Computed values

- LiGeP [P3m1]: PET-MAD-S 1.6+D3(BJ) (machine-learned potential) elastic constant C44 14.38 GPa, Poisson's ratio (Hill average) 0.266, longitudinal speed of sound in a polycrystal 4.946 km/s, transverse speed of sound in a polycrystal 2.793 km/s, elastic Debye temperature 350.6 K
- YScAl2N4 [R3m]: SevenNet-0 (machine-learned potential) elastic constant C44 95.75 GPa, Poisson's ratio (Hill average) 0.383, longitudinal speed of sound in a polycrystal 8.215 km/s, transverse speed of sound in a polycrystal 3.580 km/s, elastic Debye temperature 543.2 K
- CaCu4P2 [R-3m]: PET-OMAD-S (machine-learned potential) elastic constant C44 28.53 GPa, Poisson's ratio (Hill average) 0.362, longitudinal speed of sound in a polycrystal 4.818 km/s, transverse speed of sound in a polycrystal 2.242 km/s, elastic Debye temperature 309.7 K
- Cu2HgSiS4 [I-42m]: PET-OMAD-S (machine-learned potential) elastic constant C44 36.55 GPa, Poisson's ratio (Hill average) 0.347, longitudinal speed of sound in a polycrystal 4.689 km/s, transverse speed of sound in a polycrystal 2.271 km/s, elastic Debye temperature 286.0 K
- BaLa2Se4 [Fd-3m]: GGA-PBEsol elastic constant C44 12.89 GPa, Poisson's ratio (Hill average) 0.439
- CaLiZrIn [F-43m]: optB88-vdW elastic constant C44 41.02 GPa, Poisson's ratio (Hill average) 0.255, longitudinal speed of sound in a polycrystal 4.508 km/s, transverse speed of sound in a polycrystal 2.587 km/s, elastic Debye temperature 296.2 K
- HfPdGa [P-6m2]: PET-OMat-S (machine-learned potential) elastic constant C44 41.73 GPa, highest zone-centre vibration of the computed cell 218.8 cm⁻¹, Poisson's ratio (Hill average) 0.339, longitudinal speed of sound in a polycrystal 4.026 km/s, transverse speed of sound in a polycrystal 1.989 km/s, elastic Debye temperature 257.4 K
- LuCuO2 [P63/mmc]: PET-OMAD-S (machine-learned potential) elastic constant C44 15.79 GPa, Poisson's ratio (Hill average) 0.337
- FePt2Pd [P4/mmm]: PET-OMat-S (machine-learned potential) (remark: not the ground state) elastic constant C44 79.56 GPa, Poisson's ratio (Hill average) 0.319, longitudinal speed of sound in a polycrystal 4.009 km/s, transverse speed of sound in a polycrystal 2.069 km/s, elastic Debye temperature 281.5 K
- ZnAl2SnO6 [R3]: MACE-MPA-0 (machine-learned potential) elastic constant C44 70.74 GPa, Poisson's ratio (Hill average) 0.299, longitudinal speed of sound in a polycrystal 7.363 km/s, transverse speed of sound in a polycrystal 3.942 km/s, elastic Debye temperature 605.9 K
- Al3P2As [P3m1]: GFN1-xTB (tight binding) elastic constant C44 29.73 GPa, Poisson's ratio (Hill average) 0.287, Vickers hardness (empirical estimate) 5.200 GPa, longitudinal speed of sound in a polycrystal 6.407 km/s, transverse speed of sound in a polycrystal 3.501 km/s, elastic Debye temperature 418.3 K
- CdInAsS [R3m]: GGA-PBEsol elastic constant C44 18.82 GPa, Poisson's ratio (Hill average) 0.331, longitudinal speed of sound in a polycrystal 4.089 km/s, transverse speed of sound in a polycrystal 2.053 km/s, elastic Debye temperature 229.9 K